1. 4H-SiC (space group P6_3mc, #186), V_{Si}, 4H polytype, charge -3, spin 1/2, on the quasi-cubic site of Si, about Cs symmetry, nucleus: C with 4 Si at 1.87 to 1.91 Å, 3.15 Å from the atom with the most spin: PBEsol on HSE06 geometries (remark: a mean over unlike nuclei or directions; rough, as it's sensitive to the k-mesh) isotropic ¹³C hyperfine coupling constant -4.95 MHz, dipolar part of the ¹³C hyperfine interaction, (A∥ − A_iso)/2 2.52 MHz